First-principles data

PBE gives Cs3 K1 Se6 (Cm) a density of 3.892 g/cm³, a mean distance to the nearest neighbour of 2.868 Å, a lattice constant a of 11.84 Å, a lattice constant b of 7.912 Å, a lattice constant c of 8.302 Å and a β of the conventional cell of 90.05 °.
PET-OMat-S (machine-learned potential) predicts that Na4MoWO8 (F-43m) has a volume of 14.1 Å³ per atom.